Simulation summary

HSE06 gives monoclinic copper fluoride CuF3 (space group C2/m, #12) a calculated least direct gap of 3.82 eV.
r2SCAN+rVV10 gives rhombohedral Cs2HBr (space group R3m, #160) an electron mass (in the ab plane) of 0.53 m_e and an electron mass (along c) of 0.45 m_e.
r2SCAN gives orthorhombic intermetallic PtAuIn (space group Pmc21, #26) a colour CIELAB (L*) of 76, a colour CIELAB (a*) of 4, a colour CIELAB (b*) of 15 and a colour CIELAB (C*) of 15.
r2SCAN gives hexagonal intermetallic BaSrPd4Sn2 (space group P-6m2, #187) an electrons per atom (filled shells, Ba 5p) of 6.0, a band centre from the Fermi level (filled shells, Ba 5p) of -13.87 eV, an electrons per atom (filled shells, Pd 4d) of 9.5, a band centre from the Fermi level (filled shells, Pd 4d) of -2.96 eV, an electrons per atom (filled shells, Sn 5s) of 1.5 and a band centre from the Fermi level (filled shells, Sn 5s) of -7.77 eV.
r2SCAN gives LaMg2InSn (space group I4mm) a field gradient Vzz (La) of 4.71 ×10²¹ V/m², a field gradient's asymmetry (La) of 0.00, a quadrupole coupling size (La) of 23.5 MHz, a highest NQR line (La) of 5.03 MHz, a field gradient Vzz (Mg) of -0.49 ×10²¹ V/m² and a field gradient's asymmetry (Mg) of 0.83.
r2SCAN predicts that orthorhombic intermetallic Ti4Pd3Pt (space group Pmmm, #47) has a nearest neighbours (Ti–Pd) of 2.71 Å and a nearest neighbours (Ti–Pt) of 2.73 Å.
r2SCAN predicts that tetragonal intermetallic NiPd3Cu4 (space group P4/mmm, #123) has an elastic constant (C11) of 198 GPa, an elastic constant (C12) of 162 GPa, an elastic constant (C13) of 165 GPa, an elastic constant (C33) of 202 GPa, an elastic constant (C44) of 108 GPa and an elastic constant (C66) of 113 GPa.
r2SCAN predicts that cubic intermetallic Ho6Cu16Al7 (space group Fm-3m, #225) has a states at the Fermi level per eV per atom of its element (Ho 5d) of 0.93, a states at the Fermi level per eV per atom of its element (Cu 3d) of 0.12 and a states at the Fermi level per eV per atom of its element (Al 3p) of 0.49.
r2SCAN gives monoclinic V3Ag2TeS6 (space group Pm, #6) a shear modulus of 41.0 GPa, a Young's modulus of 102 GPa, a Poisson ratio of 0.24, a density of 5.27 g/cm³, a hydrostatic bulk modulus of 62.0 GPa and a universal anisotropy index of 1.1.
r2SCAN gives Hf3Zr2Ga3 (space group P63/mcm) a mean Bader charge (Hf) of 1.07 e, a mean Bader charge (Zr) of 1.12 e and a mean Bader charge (Ga) of -1.82 e.
r2SCAN predicts that monoclinic intermetallic CaIrZnIn (space group C2/m, #12) has an elastic constant (C46) of 6.4 GPa.
r2SCAN+U gives monoclinic magnesium tantalum molybdenum oxide Mg2TaMoO6 (space group P21/m, #11) an elastic constant (C46) of -4.4 GPa.